First-principles data

compound & system & theory & calculated largest spacing between adjacent energy levels near the Fermi level [eV] & calculated electronic gap between occupied and empty levels [eV] \\
\hline
S1 Se1 W1 & two-dimensional structure & PBEsol & 1.817 & 1.817 \\